First-principles data

Compound	Symmetry	Case	Theory	Mean distance from Pb to its 4 nearest neighbours [Å]
SnPbCSi	Pmm2	1 + 1 superlattice	DFT (r2SCAN)	2.512
SnPbSi4Ge6	Pmm2	1 + 1 superlattice	DFT (PBEsol)	2.679